Computed values

* Si dangling bond (backed by two C and one N) with P substituted for the Si, near the interface of nitrided SiO2 on 4H-SiC(11-20), interface 1, depth 0.7 Å on the 4H-SiC side: HSE06 (remark: one site in one model; shallow levels aren't counted) favored charge state with the Fermi energy at the 4H-SiC VBM 1 e, stable charge q for a Fermi energy at the 4H-SiC conduction-band edge 0.00 e